{"compound": "Hg2Zn3CdSe6", "space_group": "#1", "method": "PET-OMat-S (machine-learned potential)", "polycrystalline shear wave velocity [km s⁻¹]": 1.812, "Debye characteristic temperature from elastic data [K]": 201.7}
{"compound": "CuAgGe4P6", "space_group": "Cm", "method": "MACE-MPA-0 (machine-learned potential)", "polycrystalline shear wave velocity [km s⁻¹]": 2.245, "Debye characteristic temperature from elastic data [K]": 276.8}
{"compound": "Ga4PAs3", "space_group": "Pm", "method": "PBEsol", "polycrystalline shear wave velocity [km s⁻¹]": 2.980, "Debye characteristic temperature from elastic data [K]": 351.4}
{"compound": "CaSnTi2O6", "space_group": "#38", "method": "r2SCAN", "polycrystalline shear wave velocity [km s⁻¹]": 3.409, "Debye characteristic temperature from elastic data [K]": 482.1}